rSCAN run on ZrNbN₂ [R-3m] finished: density of states within about 0.2 eV of the Fermi level = 0.354 states/eV per atom, mean Fermi velocity = 8.386 10⁵ m/s
optB86b-vdW run on HgSiSe₃ [Cm], under 1.5 GPa finished: density of states within about 0.2 eV of the Fermi level = 0.073 states/eV per atom
DFT-PBE run on Ag₆SbBi [P-6m2], with the lattice vectors of Na₆SbBi (remark: doubtful) finished: density of states within about 0.2 eV of the Fermi level = 0.299 states/eV per atom
rev-vdW-DF2 run on MoRu2 [Fd-3m] finished: density of states within about 0.2 eV of the Fermi level = 1.392 states/eV per atom
DFT (LDA) run on ZrTiSi2 [Pmmm] finished: density of states within about 0.2 eV of the Fermi level = 0.512 states/eV per atom
DFT-PBEsol run on CdNi3O4 [Pm-3m], -0.5% uniaxial strain along [111] (remark: doubtful) finished: density of states within about 0.2 eV of the Fermi level = 0.845 states/eV per atom, spin polarisation near the Fermi level = -14.03 %, largest spin moment on one atom = 0.446 μB, energy relative to the unstrained cell = 0.081 meV/atom
DFT (LDA) run on cubic perovskite sodium antimonate (remark: doubtful) finished: density of states within about 0.2 eV of the Fermi level = 0.032 states/eV per atom
DFT-r2SCAN run on TiS [P4/nmm], on the lattice of ZrS finished: density of states within about 0.2 eV of the Fermi level = 0.863 states/eV per atom, mean Fermi velocity = 4.197 10⁵ m/s
DFT-PBEsol run on TiNb₂CN₂ [Imm2], uniaxial [001] strain of +1.5% finished: density of states within about 0.2 eV of the Fermi level = 0.347 states/eV per atom, energy relative to the unstrained cell = 2.802 meV/atom, uniaxial stress, positive in tension = 5.722 GPa
DFT-r2SCAN run on Ru2Nb3N5 [R-3m], at 12 GPa finished: density of states within about 0.2 eV of the Fermi level = 0.300 states/eV per atom
rSCAN run on fcc La [Fm-3m] finished: density of states within about 0.2 eV of the Fermi level = 1.700 states/eV per atom, mean Fermi velocity = 4.175 10⁵ m/s
DFT-PBEsol run on MnIrGa₂ [P4/mmm], [100] axis strained by +1%, remaining dimensions unchanged finished: density of states within about 0.2 eV of the Fermi level = 0.393 states/eV per atom, mean Fermi velocity = 5.549 10⁵ m/s, spin polarisation near the Fermi level = -13.30 %, largest spin moment on one atom = 2.431 μB, energy relative to the unstrained cell = 1.209 meV/atom, uniaxial stress, positive in tension = 2.932 GPa
DFT-PBE run on bcc vanadium finished: density of states within about 0.2 eV of the Fermi level = 1.789 states/eV per atom, mean Fermi velocity = 3.883 10⁵ m/s, shear modulus (Hill average) = 41.34 GPa, Young's modulus (Hill average) = 115.2 GPa, elastic constant C11 = 263.8 GPa, elastic constant C12 = 138.8 GPa [measured: shear modulus = 46.7 GPa (A2), Young's modulus = 131 GPa (bcc, 298 K), C11 = 229 GPa (bcc), C12 = 119 GPa (single crystal, 300 K)]
DFT-r2SCAN run on WMoIrPt [Pmm2], uniaxial [001] strain of -2% finished: density of states within about 0.2 eV of the Fermi level = 0.475 states/eV per atom, mean Fermi velocity = 5.637 10⁵ m/s, uniaxial stress, positive in tension = -10.72 GPa
DFT-PBE run on Li2AuAgCd4 [R3m] finished: density of states within about 0.2 eV of the Fermi level = 0.291 states/eV per atom
PBE+D3(BJ) run on SnReS₂Se₂ [P3m1] finished: density of states within about 0.2 eV of the Fermi level = 0.470 states/eV per atom
DFT-r2SCAN run on θ-TaN [P-6m2], +1.2% uniaxial strain along [0001] finished: density of states within about 0.2 eV of the Fermi level = 0.027 states/eV per atom, energy relative to the unstrained cell = 3.851 meV/atom, uniaxial stress, positive in tension = 9.485 GPa
PBE+D3(BJ) run on TiSn₂Se₆ [R-3], (0001) plane strained biaxially by -1.5%, remaining dimensions unchanged finished: density of states within about 0.2 eV of the Fermi level = 0.414 states/eV per atom, energy relative to the unstrained cell = 4.904 meV/atom, mean in-plane stress, positive in tension = -2.075 GPa
DFT (LDA) run on tungsten disilicide [Fm-3m] finished: density of states within about 0.2 eV of the Fermi level = 0.708 states/eV per atom, energy relative to the P6222 structure = 839.3 meV/atom
DFT-PBE run on A15 Nb3Pb [Pm-3n] (remark: doubtful: the average over energy may be far from the value at the Fermi level itself, and can even change the other way) finished: density of states within about 0.2 eV of the Fermi level = 1.402 states/eV per atom
DFT-PBEsol run on AgCuMn₂Sb₂ [P-4m2], (001) plane strained biaxially by +1.5%, remaining dimensions unchanged finished: density of states within about 0.2 eV of the Fermi level = 0.537 states/eV per atom, largest spin moment on one atom = 3.630 μB, energy relative to the unstrained cell = 3.251 meV/atom, mean in-plane stress, positive in tension = 2.064 GPa
DFT-PBE run on KZn₂Ga₂ [P4/nmm] finished: density of states within about 0.2 eV of the Fermi level = 0.457 states/eV per atom
DFT-PBEsol run on MnCoPd₃Ni₃ [P-4m2], ε_biax = -0.5% in the (001) plane finished: density of states within about 0.2 eV of the Fermi level = 1.083 states/eV per atom, spin polarisation near the Fermi level = -66.96 %, largest spin moment on one atom = 3.473 μB, energy relative to the unstrained cell = 0.510 meV/atom, mean in-plane stress, positive in tension = -1.359 GPa
DFT-PBEsol run on Mn₂NiCu [R3m], +3.6% shear, axes [0001] and [11-20] finished: density of states within about 0.2 eV of the Fermi level = 1.230 states/eV per atom, mean Fermi velocity = 2.433 10⁵ m/s, energy relative to the unstrained cell = 3.518 meV/atom, shear stress = 2.946 GPa